Simulation summary

r2SCAN0 run on triclinic C8H14O4 (P1), +1% (010) biaxial strain, out-of-plane dimension fixed finished: calculated band gap Eg = 7.90 eV
HSE03 run on Al3P2As (C2/c) finished: calculated band gap Eg = 0.00 eV